| crystal | symmetry | theory | remark | result |
|---|---|---|---|---|
| VIn$_{17}$Al$_{18}$P$_{36}$ | Pm | DFT (PBEsol) | the magnetic order is undecided | max. atomic moment 1.55 μ_B; magnetization 0.01 T; lowest energy among non-FM spin configurations, referenced to FM -1 meV per magnetic atom |
| YZrSn | I4/mmm | r2SCAN+rVV10 | - | max. atomic moment 0.65 μ_B; magnetization 0.22 T; abs((N_↑ − N_↓)/(N_↑ + N_↓)) at E$_F$ 9 %; lowest energy among non-FM spin configurations, referenced to FM 11 meV per magnetic atom |